According to PBE+U, monoclinic F<sub>4</sub>FeLi (P2<sub>1</sub>/c, No. 14) has a largest spin moment on one atom of 4.420 μB.